Computed values

amorphous 2:2:1 indium-gallium-zinc oxide, O atom (of a hydroxyl; neighbours Ga at 1.83 Å (which has 4 O), In at 2.16 Å (6 O); H at 1.004 Å; 1.0 Å from the defect) at interstitial H (charge +1; as a hydroxyl; nearest metals Ga at 2.3 Å, Ga at 2.5 Å, Ga at 2.6 Å, In at 2.7 Å and In at 3.5 Å) by HSE06 on r2SCAN geometries (remark: such values missed their lab check; a learned potential made the glass; includes a lasting rearrangement of the glass) -> C_Q(¹⁷O) 5.61 MHz, EFG asymmetry parameter η 0.59
bare Rh(111), C atom (bonded to 3 H and B, and to Rh of the surface; one of 3 alike) of intact adsorbed BMe3, coverage 1.01 per nm² by r2SCAN ΔSCF on r2SCAN+rVV10 geometries (remark: not checked against measurements) -> core-level C 1s binding-energy shift (relative to C bonded to 3 H and B in gaseous BMe3, after adding the adsorbate-free surface's work function) -1.15 eV, initial-state part of the C 1s shift (relative to C bonded to 3 H and B in gaseous BMe3, after adding the adsorbate-free surface's work function) 1.89 eV, final-state (screening) part of the C 1s shift (relative to C bonded to 3 H and B in gaseous BMe3, after adding the adsorbate-free surface's work function) -3.04 eV
corundum (aluminium oxide), H(i)-H(i), charge +1, spin 1/2, about C1 symmetry, nucleus: O with 1 H at 1.06 Å and 4 Al at 1.91 to 2.15 Å, 2.14 Å from the atom with the most spin by DFT-HSE06 (remark: this charge is never the stable one) -> smallest-magnitude principal value of the ¹⁷O hyperfine tensor -30.6 MHz, ¹⁷O principal hyperfine coupling constant (middle by magnitude) -30.8 MHz, ¹⁷O A-tensor eigenvalue of largest magnitude -88.0 MHz, core contribution to the ¹⁷O Fermi contact term 15.2 MHz
interstitial hydrogen in amorphous indium gallium oxide (In:Ga = 1:2), realization no. 4 of the 180-atom cell, electron chemical potential at the CBM, atomic reference ½H2 by HISS (remark: a learned potential made the glass; not checked against measurements; includes a lasting rearrangement of the glass) -> formation energy E_f at the most favorable site for OH with two neighboring trapped electrons at charge -1 -0.21 eV
amorphous 1:3:2 indium-gallium-zinc oxide, O atom (bonded to 3 Ga and 1 Zn at 1.86 to 2.38 Å), melt-quench model no. 3, without defects by HSE06 on r2SCAN geometries (remark: such values missed their lab check; a learned potential made the glass) -> C_Q(¹⁷O) 3.48 MHz
F⁺ fragment ion production via e⁻ + FeF(CO) → Fe(CO) + F⁺ + 2e⁻ in the gas phase by CCSD(T)//ωB97X-D3(BJ) (remark: not checked against measurements; a ground state's spin is unsure) -> thermodynamic threshold (T = 0 K) 23.16 eV
amorphous H12Si108 (a-Si:H, 10 at.% H), one H2O molecule, static geometry at the minimum-energy site of one simulation cell, centre 2.31 Å from the closest atom of the guest-free glass, closest contact H···H = 1.94 Å by r2SCAN+rVV10 (remark: a learned potential made the glass; for the intact gas, which may also react with the glass) -> guest harm. vib. freq. (7th highest, glass fixed) 170 cm-1, guest harm. vib. freq. (8th highest, glass fixed) 100 cm-1, guest harm. vib. freq. (9th highest, glass fixed) 70 cm-1
BN (boron nitride) in F-43m, intrinsic stacking fault (ISF) on (111), biaxially compressed by 2% in the plane by HSE06 on r2SCAN geometries -> change in electron potential energy across the fault in the direction of the cation face 0.061 eV
gas-phase electron-impact dissociative ionization W(CO)2(NO) + e⁻ → CO⁺ + W(CO)(NO) + 2e⁻ by CCSD(T)//ωB97X-D3(BJ) (remark: not checked against measurements; some of this molecule's thresholds have a large triples correction; spin-contaminated) -> thermodynamic threshold (T = 0 K) 15.83 eV
aqueous conversion of [TaF2(OH)4]⁻ (octahedral, singlet) to [TaOF2(OH)2(H2O)]⁻ (octahedral, singlet), balanced with H2O(l) by r2SCAN-D4/SMD//B3LYP-D4 with no outer waters (remark: not checked against measurements) -> ΔG° at 25 °C 0.4 kJ mol⁻¹
amorphous In-Ga-O with In:Ga = 1:1, In atom (bonded to 5 O at 2.07 to 2.23 Å) (the lower in coupling of 2 such), melt-quench model no. 3, without defects by LAK on r2SCAN geometries (remark: such values missed their lab check, which had only other elements; a learned potential made the glass) -> QCC C_Q for In-115 -250 MHz
pristine Ru(0001), reaction [C4H9S]* + HfI4 → I* + [C4H9S]HfI3 at a full inhibitor layer of butanethiol (bound by BuSH → C4H9S* + ½ H2; 5.7 per nm²), less one molecule per cell,, surface cell area 1.57 nm², p = 10 Pa by transition-state theory on optB88-vdW//r2SCAN+rVV10 (remark: not checked against measurements; a lower path may exist; from a constrained structure, not a true saddle; the separated products may be too high; the top may be a constrained point on the way into the layer; with estimated vibrations) -> log10(r_net / s⁻¹) per site at 150 °C, competing reactions neglected -15.0, log10(r_net / s⁻¹) per site at 250 °C, competing reactions neglected -12.4, log10(r_net / s⁻¹) per site at 350 °C, competing reactions neglected -10.6
pristine Mo(110), reaction EtOH → C2H5O* + H* (by C-H scission; EtOH = ethanol), surface cell area 1.12 nm², p = 10 Pa by transition-state theory on r2SCAN+rVV10 (remark: this method missed its lab check on sticking probabilities; assumes that the H is carried off; with estimated vibrations) -> log10(r_net / s⁻¹) per site at 150 °C, competing reactions neglected 4.6, log10(r_net / s⁻¹) per site at 250 °C, competing reactions neglected 4.4, log10(r_net / s⁻¹) per site at 350 °C, competing reactions neglected 4.2, log10(r_net / s⁻¹) per site at 450 °C, competing reactions neglected 3.9
unmodified Cu2O (111) surface, ordered monolayer of the thiol C11H25NS (R-SH → RS* + H*, R = 11-aminoundecyl, H* on a surface anion), areal density 3.23 nm⁻², 1-molecule supercell by BEEF-vdW on rev-vdW-DF2 geometries (remark: this kind of calculation missed its lab check; such changes were mostly too negative; a non-stoichiometric surface may be more stable; includes a rearrangement of the surface) -> ΔWF upon coating (vacuum-level offset, band bending not included) -1.02 eV
amorphous InGaZnO4, Ga atom (bonded to 5 O; 3.51 Å from the defect) at interstitial H (charge -1; as a hydroxyl; nearest metals Ga at 2.3 Å, Ga at 2.4 Å, Zn at 2.4 Å, In at 2.6 Å and Zn at 2.7 Å) by HSE06 on r2SCAN geometries (remark: such values missed their lab check; a learned potential made the glass; it may ionize in a larger cell; metals trap two of the electrons, and in HSE06 such forms are almost never as stable as charge +1; includes a lasting rearrangement of the glass) -> C_Q (e²qQ/h) of ⁷¹Ga 15.4 MHz
the reaction CCNH2* → CNH2* + C* on Co(0001) by optB88-vdW//rev-vdW-DF2 (remark: not checked against measurements) -> surface reaction energy ΔE, each adsorbate in its own cell 0.13 eV
a-HfO2, reaction Hf-O + CH3OH → Hf-OCH3 + H-O of one molecule with one Hf-O bond, reaction at one typical 2.12 Å bond, where the attacked Hf has 6 O ligands and the departing O binds 4 Hf at 89°, 102° and 137° to that bond by PBE0-D3(BJ) on r2SCAN+rVV10 geometries (remark: a learned potential made the glass; the molecule falls apart with no barrier) -> computed band gap E_g of the simulation cell (Γ point, product) 6.11 eV
Si₂Ge-back-bonded Ge dangling bond near the interface of SiO2 with strain-free Si0.25Ge0.75(001), 1.4 Å into the Si0.25Ge0.75 from interface 1, total charge +1, reaction: Ge-H + H in a bond of the channel → bare Ge + H2 by r2SCAN + transition-state theory with a kT/h prefactor (remark: one path at one site in one model; the reactants have a lower arrangement; the same calculation in HSE06 missed its lab check) -> log10(k_forward [s⁻¹]), ZPE included, at 125 °C 4.3, log10(k_forward [s⁻¹]), ZPE included, at 400 °C 8.1
Rh5B4 in P63/mmc by r2SCAN+rVV10//rev-vdW-DF2 (remark: not checked against measurements; has imaginary modes) -> enthalpy of formation at 298 K (harmonic approximation) -0.422 eV per atom
Sn(OH)6²⁻ (aq), octahedrally coordinated, singlet spin state by B3LYP-D4/C-PCM with no outer waters -> O–H bond length of the H with the most positive partial charge 0.969 angstrom, ZPE 197.1 kJ mol⁻¹, harmonic vibrational wavenumber of the in-phase Sn–ligand stretch 502 cm-1, coordination number of Sn 6
borophosphosilicate glass with three B and two P to 14 Si (modelled as Si28B6P4O75), one N2 molecule, at one cell's bottleneck, in a ring of 5 Si, 1 B, 1 P and 7 O atoms, centred 2.26 Å from the nearest atom of the undisturbed glass, closest contact N to B 2.54 Å by r2SCAN on r2SCAN+rVV10 geometries (remark: not checked against measurements; the glass is a bond-switching model) -> energy barrier for permeation from the gas phase to the highest saddle point on the most favourable path through the glass 0.96 eV, activation energy for diffusion, from the most stable site to the top of the easiest path through the glass 0.96 eV
β-Si3N4 in P63/m, interstitial Rh, in its lowest form at each charge by DFT-HSE06 (remark: not checked against measurements) -> (+/0) thermodynamic transition level above the valence band edge 3.12 eV, dε(+1/0)/dP, referenced to the VBM 1 meV/GPa, linear pressure coefficient of E_CBM − ε(+1/0) 13 meV/GPa
3-cation-layer rutile (P42/mnm) GeO2(110) slab in vacuum, uncovered surfaces by r2SCAN+rVV10 (remark: not checked against measurements) -> mean bond distance from surface O to its 2 nearest-neighbor cations 1.80 angstrom, average Bader charge on surface O atoms bonded to 2 cations -1.22 e, mean bond distance from surface O to its 3 nearest-neighbor cations 1.89 angstrom, average Bader charge on surface O atoms bonded to 3 cations -1.25 e
Ti5Si3 (pentatitanium trisilicide) in P6_3/mcm, (10-11)-oriented single crystal, current direction [-12-10], completely diffuse boundary scattering at the surfaces by r2SCAN + a Boltzmann size-effect model (remark: not checked against measurements; its bulk resistivity comes from a calculation that missed its lab check) -> film resistivity ρ at t = 5 nm, T = 295 K 85.6 uOhm cm, film resistivity ρ at t = 10 nm, T = 295 K 72.7 uOhm cm, film resistivity ρ at t = 20 nm, T = 295 K 66.4 uOhm cm
C2H6 on a Ge(100)-(2×1) slab whose dimer atoms each carry one Cl, molecular adsorbate, areal density 0.78 nm⁻² by r2SCAN+rVV10 -> E_def(surface) 0.00 eV, adsorbate strain energy (distortion/interaction analysis) 0.00 eV, interaction energy between the deformed adsorbate and the deformed surface -0.17 eV, non-local van der Waals contribution to the adsorption energy -0.11 eV
IrYSi3 in I4mm, r²SCAN geometry by LAK -> ⟨v_F⟩ 7.31 ×10⁵ m/s
reaction 2 Ru(chd)(CO)3(g) + Si3H8(g) → Ru2Si3(s) + 2 C6H6(g) + 6 CO(g) + 6 H2(g), chd: 1,3-cyclohexadiene by CCSD(T) with measured sublimation enthalpies and rev-vdW-DF2's formation energy of the solid -> reaction enthalpy ΔH at T = 298 K -0.97 eV
gas-phase ion-pair formation e⁻ + SiH3(OiPr) → SiH2(OiPr)⁺ + H⁻ + e⁻ by ωB97M-V//ωB97X-D3(BJ) (remark: not checked against measurements) -> thermodynamic threshold (T = 0 K) 9.84 eV
perovskite SrTiO3, (111) film clamped to the lattice of CaRuO3, space group P-1, pseudocubic axes a ≤ b ≤ c by DFT-PBEsol (remark: the same calculation in PBEsol on the r2SCAN+rVV10 structure missed its lab check) -> ε_∞ along a 6.29, ε_∞ along b 6.31, cc component of the high-frequency dielectric tensor ε_∞ 6.29
gaseous Mo(CO)3(NH3)⁻, anion of: amminetricarbonylmolybdenum by ωB97M-V//ωB97X-D3(BJ) -> ground-state spin multiplicity (2S + 1) 2
pristine (001) facet of monoclinic-phase WO3, ordered monolayer of the carboxylic acid C5H10O2 (R-COOH → RCOO* + H*, R = butyl, H* on a surface anion), areal density 3.69 nm⁻², 2-molecule supercell by BEEF-vdW on rev-vdW-DF2 geometries (remark: this kind of calculation missed its lab check; such changes were mostly too negative; protons moved, so the layer isn't quite the equation's product) -> ΔWF upon coating (vacuum-level offset, band bending not included) -1.89 eV
the gas-phase reaction SiMe3(NMe2) + H2O → SiMe2(NMe2)(OH) + CH4 by ωB97M(2)//PBE0-D3(BJ) -> reaction enthalpy change, ΔH_rxn (298 K) -113.3 kJ mol⁻¹